the reaction Mo(CH2CHCH2)Cp(CO)2* + H* → Mo(CH2CHCH2)(CO)2* + CpH* on Mo(110) precovered with 4.6 H per nm², 1.75 nm² cell by rev-vdW-DF2 (remark: the barrier may be far too high, as the path may not begin at the reactant's lowest pose; the barrier may be too low, as DFT didn't follow the whole path; DFT didn't follow the whole path) → Mo-C distance in the transition state (breaking bond) 3.40 Å, C-H distance in the transition state (forming bond) 1.12 Å, magnitude of the transition state's imaginary frequency (rigid slab) 33 cm-1, net Bader charge on the adsorbate in the transition state -2.88 e, zero-point correction to the forward barrier 0.01 eV